| crystal | symmetry | system | functional | remark | result |
|---|---|---|---|---|---|
| MgTl$_{2}$Se$_{4}$ | P$\bar{4}$2m | - | r2SCAN | - | lowest optical phonon at the zone centre (negative if imaginary) 35.04 cm⁻¹; mean lattice thermal conductivity at 300 K 3.011 W/(m K); lattice thermal conductivity across the c axis at 300 K 3.352 W/(m K); mean lattice thermal conductivity at 300 K with a single isotope of each element 3.041 W/(m K) |
| Ag$_{2}$PbTe$_{3}$ | Imm2 | - | r²SCAN+SOC | - | volume 35 Å³ per atom |
| LaMoNAs | P4/nmm | - | PBEsol | - | lowest optical phonon at the zone centre (negative if imaginary) -101.4 cm⁻¹ |
| MgLu$_{2}$SiO$_{6}$ | I4/m | - | r2SCAN | - | volume 10 Å³ per atom |
| ordered Mo$_{0.5}$W$_{0.5}$Fe$_{4}$ | Cmmm | - | EAM (force field) | - | volume 12 Å³ per atom |
| CrBr$_{2}$Cl | P1 | - | optB88-vdW+U | - | largest spin moment on one atom 3.183 μB |
| K2CdSnS4 | I-4 | - | PET-OMat-S+D3(BJ) (machine-learned potential) | without LO-TO splitting | highest zone-center phonon frequency 346 cm⁻¹ |
| ScNiZn4 | P-6m2 | on the lattice of YNiZn4 | PBEsol | - | resistivity at 300 K 47 μΩ cm |